amorphous ternary oxide containing gallium and zinc in a mole ratio of 1 to 1, 12 non-hydroxyl O atoms (those within 4 Å of the defect) at interstitial H (charge +1; as a hydroxyl; nearest metals Ga at 2.4 Å, Zn at 2.6 Å, Ga at 2.7 Å, Zn at 2.9 Å and Ga at 3.1 Å) by r2SCAN meta-GGA (remark: not checked against measurements; a learned potential made the glass; without the cell's charged background, about 0.2 eV higher per unit of positive charge) → average defect-induced change in the initial-state O 1s binding energy of the same atoms 0.07 eV
a-In–Ga–Zn–O with cation ratio In:Ga:Zn = 1:1:4, 14 non-hydroxyl O atoms (those within 4 Å of the defect) at an O vacancy holding two H (charge +2; as one H on metal and a hydroxyl; the missing O was bonded to 1 In, 1 Ga and 2 Zn; nearest metals Ga at 1.9 Å, Zn at 2.0 Å, In at 2.6 Å, Ga at 3.3 Å and Zn at 3.5 Å) by r2SCAN meta-GGA (remark: not checked against measurements; a learned potential made the glass; the structure isn't a minimum in HSE06; without the cell's charged background, about 0.2 eV higher per unit of positive charge) → average defect-induced change in the initial-state O 1s binding energy of the same atoms 0.19 eV
a-In–Ga–Zn–O with cation ratio In:Ga:Zn = 3:1:1, 98 O atoms, pristine, quenched model 8 by r2SCAN meta-GGA (remark: not checked against measurements; a learned potential made the glass) → average initial-state O 1s binding energy shift of the 6 atoms bonded to 2 In and 1 Ga, relative to the average over all O atoms 0.08 eV, average initial-state O 1s binding energy shift of the 5 atoms bonded to 2 In and 2 Ga, relative to the average over all O atoms 0.50 eV, average initial-state O 1s XPS chemical shift from the overall mean binding energy for the 9 atoms coordinated to 2 In, 1 Ga and 1 Zn 0.05 eV, average initial-state O 1s binding energy shift of the 5 atoms bonded to 2 In and 1 Zn, relative to the average over all O atoms -0.19 eV, average initial-state O 1s binding energy shift of the 8 atoms bonded to 2 In and 2 Zn, relative to the average over all O atoms -0.12 eV, average initial-state O 1s binding energy shift of the 15 atoms coordinated by 3 In, relative to the average over all O atoms -0.30 eV
amorphous In-Ga oxide (In:Ga = 2:1), 11 O atoms (those within 4 Å of the defect) at an O vacancy holding one H (charge +1; as H on metal; the missing O was bonded to 2 In and 1 Ga; nearest metals Ga at 1.9 Å, In at 2.1 Å, In at 2.2 Å, In at 3.4 Å and In at 3.6 Å) by r2SCAN meta-GGA (remark: not checked against measurements; a learned potential made the glass; without the cell's charged background, about 0.2 eV higher per unit of positive charge) → average defect-induced change in the initial-state O 1s binding energy of the same atoms 0.17 eV
amorphous ternary oxide containing indium and zinc in a mole ratio of 1 to 5, 11 non-hydroxyl O atoms (those within 4 Å of the defect) at interstitial H (charge +1; as a hydroxyl; nearest metals Zn at 2.3 Å, Zn at 2.4 Å, Zn at 2.5 Å, Zn at 2.5 Å and Zn at 2.8 Å) by r2SCAN meta-GGA (remark: not checked against measurements; a learned potential made the glass; without the cell's charged background, about 0.2 eV higher per unit of positive charge) → average defect-induced change in the initial-state O 1s binding energy of the same atoms 0.09 eV
a-In–Ga–Zn–O with cation ratio In:Ga:Zn = 4:2:3, 16 O atoms (those within 4 Å of the defect) at an O vacancy holding one H (charge -1; as H on metal; the missing O was bonded to 1 In, 1 Ga and 2 Zn; nearest metals Ga at 1.7 Å, Zn at 1.9 Å, Zn at 1.9 Å, In at 2.6 Å and Ga at 3.2 Å) by r2SCAN meta-GGA (remark: not checked against measurements; a learned potential made the glass; metals trap two of the electrons, and in HSE06 such forms are almost never as stable as charge +1; without the cell's charged background, about 0.2 eV higher per unit of positive charge) → average defect-induced change in the initial-state O 1s binding energy of the same atoms -0.09 eV
melt-quenched amorphous InGaZnO4 (quench rate 3 K/ps), 16 O atoms (those within 4 Å of the defect) at an O vacancy with one H 2.9 Å away (charge -1; as H on metal; the missing O was bonded to 3 In; the metals nearest to the vacant site are In at 1.9 Å, In at 1.9 Å, In at 2.0 Å, Zn at 2.9 Å and Ga at 3.5 Å) by r2SCAN meta-GGA (remark: not checked against measurements; a learned potential made the glass; metals trap two of the electrons, and in HSE06 such forms are almost never as stable as charge +1; includes a lasting rearrangement of the glass; without the cell's charged background, about 0.2 eV higher per unit of positive charge) → average defect-induced change in the initial-state O 1s binding energy of the same atoms -0.08 eV
a-In–Ga–Zn–O with cation ratio In:Ga:Zn = 1:1:2, 10 O atoms (those within 4 Å of the defect) at interstitial H (charge -1; as H on metal; nearest metals Zn at 1.7 Å, Zn at 1.8 Å, Zn at 2.8 Å, Zn at 3.0 Å and In at 3.0 Å) by r2SCAN meta-GGA (remark: not checked against measurements; a learned potential made the glass; usually not the lowest form at this charge; without the cell's charged background, about 0.2 eV higher per unit of positive charge) → average defect-induced change in the initial-state O 1s binding energy of the same atoms -0.19 eV
amorphous In-Ga-Zn oxide (In:Ga:Zn = 5:1:3), 10 O atoms (those within 4 Å of the defect) at an O vacancy (charge +2; the missing O was bonded to 2 In and 2 Zn; nearest metals In at 2.3 Å, In at 2.5 Å, Zn at 2.5 Å, Zn at 2.7 Å and Zn at 2.8 Å) by r2SCAN meta-GGA (remark: not checked against measurements; a learned potential made the glass; includes a lasting rearrangement of the glass; without the cell's charged background, about 0.2 eV higher per unit of positive charge) → average defect-induced change in the initial-state O 1s binding energy of the same atoms 0.32 eV
a-In–Ga–Zn–O with cation ratio In:Ga:Zn = 10:1:1, 11 non-hydroxyl O atoms (those within 4 Å of the defect) at interstitial H (charge +1; as a hydroxyl; nearest metals Ga at 2.4 Å, In at 2.6 Å, In at 2.8 Å, In at 2.9 Å and Zn at 3.2 Å) by r2SCAN meta-GGA (remark: not checked against measurements; a learned potential made the glass; includes a lasting rearrangement of the glass; without the cell's charged background, about 0.2 eV higher per unit of positive charge) → average defect-induced change in the initial-state O 1s binding energy of the same atoms 0.00 eV
amorphous ternary oxide containing indium and gallium in a mole ratio of 1 to 5, 13 O atoms (those within 4 Å of the defect) at interstitial H (charge -1; as H on metal; nearest metals Ga at 1.6 Å, Ga at 2.3 Å, Ga at 2.4 Å, Ga at 2.9 Å and In at 3.2 Å) by r2SCAN meta-GGA (remark: not checked against measurements; a learned potential made the glass; usually not the lowest form at this charge; without the cell's charged background, about 0.2 eV higher per unit of positive charge) → average defect-induced change in the initial-state O 1s binding energy of the same atoms 0.00 eV
am-Ga2O3, 14 non-hydroxyl O atoms (those within 4 Å of the defect) at interstitial H (charge +1; as a hydroxyl; nearest metals Ga at 2.5 Å, Ga at 2.5 Å, Ga at 2.7 Å, Ga at 2.9 Å and Ga at 3.1 Å) by r2SCAN meta-GGA (remark: not checked against measurements; a learned potential made the glass; without the cell's charged background, about 0.2 eV higher per unit of positive charge) → average defect-induced change in the initial-state O 1s binding energy of the same atoms 0.21 eV